Simulation summary

HSE06 with spin–orbit coupling predicts that valence-band holes in tetragonal ordered In2.5Ga0.5F4 (I-4) has a Seebeck coefficient at 600 K and a carrier concentration of 1e+18 cm⁻³ of 817 μV/K, a Seebeck coefficient at 600 K and a carrier concentration of 1e+19 cm⁻³ of 618 μV/K, a Seebeck coefficient at 600 K and a carrier concentration of 1e+20 cm⁻³ of 420 μV/K and a Seebeck coefficient at 600 K and a carrier concentration of 1e+21 cm⁻³ of 222 μV/K.
r2SCAN+rVV10 gives orthorhombic Al1 P3 Sr3 (Cmce) (T = 600 K) a lattice thermal conductivity along the a axis within a single 100 nm grain of 1.0 W/m-K, an intragrain lattice thermal conductivity along b for a grain size of 100 nm of 0.95 W/m-K and a κ_L ∥ c (within one 100 nm grain) of 1.1 W/m-K.
r2SCAN+U gives orthorhombic Fe3 O12 P3 Sr1 (Imma) (T = 600 K) a κ_lat (a axis) of 1.9 W/m-K, a lattice thermal conductivity along [010] of 1.7 W/m-K and a κ_L,c of 2.4 W/m-K.
r2SCAN meta-GGA gives CuPtPS2 (Cmc21) (at 600 K) a κ_lat (a axis) of 9.9 W/m-K, a lattice thermal conductivity along [010] of 3.2 W/m-K and a κ_L,c of 7.2 W/m-K.
HSE06 hybrid DFT predicts that rhombohedral Ag1 O8 S2 V1 (R-3) has a high-frequency dielectric constant of 3.14, an optical index n of 1.77, an optical anisotropy Δn of 0.027, an electronic zero-frequency reflectivity R(0) of 0.078 and an electronic part of the polarisability (α_el) of 14.1 Å³ per formula unit.
r2SCAN+rVV10 predicts that tetragonal ordered Mg0.5Cd0.5Se (P-4m2) has a V/N of 27.2 Å³/atom.
r2SCAN+U and HSE06 predicts that cubic Eu2 Fe1 H6 (Fm-3m) has a position of the strongest infrared absorption band of 1473 cm^-1, an absolute infrared intensity of the most intense band of 3456 km/mol, a total infrared absorption intensity of 5705 km/mol and a highest infrared-active longitudinal optical mode frequency of 1517 cm^-1.
r2SCAN meta-GGA predicts that Ho3CuSiS7 (P63) (at 600 K) has a frequency at 50% cumulative lattice thermal conductivity for 100 nm grains of 42 cm^-1 and a frequency at 90% cumulative lattice thermal conductivity for 100 nm grains of 113 cm^-1.
r2SCAN+rVV10 and r2SCAN gives Sr2MgSb2 (Cmc21) a ⟨ħω_LO⟩ of 21 meV.
HSE06 with spin–orbit coupling predicts that holes in BaScSe2F (P4/mmm) has a (S²σ/τ)_max at T = 300 K subject to abs(S) ≥ 100 μV/K of 3.7 ×10¹⁰ W/(m K² s) and a (S²σ/τ)_max at T = 600 K subject to abs(S) ≥ 100 μV/K of 17 ×10¹⁰ W/(m K² s).
r2SCAN+rVV10 predicts that orthorhombic As1 Ca1 Mg1 P1 Sr1 (Cmc2_1) has a mean Sr on-site force constant of 63 N/m, a mean Ca on-site force constant of 89 N/m, a mean Mg on-site force constant of 99 N/m, a mean As on-site force constant of 101 N/m and a mean P on-site force constant of 99 N/m.
r2SCAN meta-GGA gives monoclinic C3 Na4 O11 U1 (Cc) (remark: without LO-TO splitting) a highest Γ-point phonon frequency of 1648 cm^-1.